First-principles data

formula & case & method & remark & absolute IR intensity A per cell (E-field perpendicular to the surface) [km/mol] \\
\hline
α-cristobalite SiO2(101) with 4.9 single silanols per nm² & band of the bend of OH bonded to Si (mixed with the Si-O stretch of OH bonded to Si; motion of the slab's own bonds; the 3rd highest in wavenumber of 3 such; 2 modes per cell) at the reacting site before the step Hf-O-H* + HfCl4 → Hf-O-HfCl3* + HCl (earlier: HfCl4 binds at O-H and loses Cl as HCl, then H2O replaces the grafted group's Cl with OH, releasing HCl (three times)), 1.6 nm² cell & GGA-PBEsol & not checked against measurements & 29 \\